First-principles data

amorphous InGaZnO4, O atom (bonded to 1 Ga and 3 Zn; to 1 Ga and 2 Zn without the defect; 3.57 Å from the defect) at an O vacancy holding one H (charge +1; as H on metal; the missing O was bonded to 1 In, 1 Ga and 2 Zn; nearest metals Ga at 1.9 Å, In at 2.3 Å, Zn at 2.6 Å, Zn at 3.1 Å and In at 3.6 Å) | HSE06 on r2SCAN geometries (remark: such values missed their lab check; a learned potential made the glass; includes a lasting rearrangement of the glass) | ¹⁷O C_Q 3.09 MHz